| Crystal | Symmetry | Case | Method | Charge-state transition level (0/1-) referenced to the VBM [eV] | Charge-state transition level (0/1-) under the CBM [eV] |
|---|---|---|---|---|---|
| 2H-WS2 | P63/mmc | C on S's site next to Re on W's site | HSE06 | 0.92 | 0.59 |